Computed values

r²SCAN gives orthorhombic MgZnO2 (Pmc2₁) doped with Ga at 3.12% of the Zn sites, i.e. 6.6×10²⁰ Ga per cm³ (ordered alloy, neutral dopants in a periodic supercell, undoped r2SCAN lattice parameters, without SOC) (remark: the same calculation in HSE06 missed its lab check) a calculated host band gap change from the same number of free electrons alone (jellium countercharge, no dopant atoms) of -0.014 eV, a shift of the absorption edge to higher energy in the dopant-free host with the same number of extra electrons in jellium of 0.747 eV, an electron optical effective mass (undoped host, same electron concentration, jellium background) of 0.438 m₀ and an unscreened free-carrier plasma energy of the undoped crystal with as many electrons and a uniform neutralising background of 1.44 eV.
LAK on r2SCAN geometries gives heavily doped InSb (F-43m) with 6.25% substitution of Sb by C ([C] = 9.0×10²⁰ cm⁻³) (non-SOC calculation, ordered array of charge-neutral dopants, undoped r2SCAN+rVV10 cell parameters) (remark: the same calculation in HSE06 missed its lab check) a calculated bandgap shift of the undoped host with the same number of holes and a uniform compensating background of -0.004 eV, a shift of the absorption edge to higher energy in the dopant-free host with the same number of holes in jellium of 0.595 eV, a hole optical mass in the jellium-doped pure host at equal carrier density of 0.408 m₀ and an unscreened ħω_p (undoped host, same hole concentration in jellium) of 1.75 eV.
LAK on r2SCAN geometries predicts that GaP (F-43m) with Cd on 1.56% of the Ga sites (3.9×10²⁰ cm⁻³) (periodic array of neutral dopants, at the undoped r2SCAN lattice, no spin-orbit coupling) (remark: the same calculation in HSE06 missed its lab check) has a calculated bandgap shift of the undoped host with the same number of holes and a uniform compensating background of 0.011 eV, a hole optical mass in the jellium-doped pure host at equal carrier density of 0.474 m₀ and an unscreened ħω_p (undoped host, same hole concentration in jellium) of 1.06 eV.
r²SCAN gives Li-substituted ZnTe (F-43m, Zn-site dopant fraction 6.25%, dopant concentration 1.1×10²¹ cm⁻³) (non-SOC calculation, ordered array of charge-neutral dopants, undoped r2SCAN+rVV10 cell parameters) (remark: the same calculation in HSE06 missed its lab check) a calculated bandgap shift of the undoped host with the same number of holes and a uniform compensating background of 0.020 eV, a shift of the absorption edge to higher energy in the dopant-free host with the same number of holes in jellium of 0.472 eV, a hole optical mass in the jellium-doped pure host at equal carrier density of 0.547 m₀ and an unscreened ħω_p (undoped host, same hole concentration in jellium) of 1.67 eV.